Computed values

Rb$_{6}$Zr$_{3}$S$_{2}$F$_{16}$ (space group P1), closely spaced impurity pair / r²SCANh / calculated widest gap near the Fermi level: 3.769 eV / calculated gap between filled and empty levels: 3.769 eV
Au$_{4}$Ag$_{5}$InSn$_{2}$ (space group P3m1), neutral Ag-on-In antisite defect, 48 atoms per supercell / DFT-PBEsol / density of states within about 0.4 eV of the Fermi level: 0.304 states/eV per atom
Hf$_{2}$NiAg$_{3}$ (space group P4mm) / AM05 (remark: doubtful: it includes the strain energy of another functional's geometry) / formation energy: -0.14 eV/atom
AlCl3, substitutional lead impurity at the aluminum site (PbAl) in a sheet, site fraction 1/8 / DFT (LDA) / ionization energy: 7.01 eV
Hf$_{4}$ZrCu (space group P4/mmm), Sc atom occupying a Zr lattice site, substituted fraction x = 1/4 / SOGGA (remark: doubtful: it includes the strain energy of another functional's geometry) / substitution energy: 0.08 eV
CuBSSe (010) (space group Cc), slab thickness = 3.6 Å / PBEsol+D3(BJ) / ionization energy: 5.63 eV
diamond cubic Si (311), H-passivated thin film, t = 6.6 Å / HISS / calculated smallest direct gap: 3.032 eV; vs observed: bulk Si (diamond, Fd-3m): smallest direct gap 3.4 eV (approximate)
W$_{3}$Ge (space group Pm$\bar{3}$n), neutral missing Ge atom, 32-atom simulation cell, W-rich chemical potentials / PET-OMat-S (machine-learned potential) / formation energy: 3.01 eV